DFT results

At the r2SCAN+rVV10 level, the reaction Hf-N + H2O → Hf-OH + H-N of one molecule with one Hf-N bond in a-Hf2Si2O5N2 (at one 2.17 Å bond picked as typical, with the attacked Hf bonded to 3 N and 5 O, and the leaving N to 1 Si and 3 Hf at angles of 90°, 109° and 125° to the bond, with the molecule beside it, before it reacts) (remark: a learned potential made the glass; other bonds change too) shows a d(Hf–N) between the attacked and leaving atoms of 2.21 Å, a distance between the attacked Hf and the O of the molecule of 2.42 Å, a distance d(O–H) between the molecule's O and the H being transferred of 1.06 Å and a separation between the departing nitrogen and the hydrogen being transferred of 2.87 Å.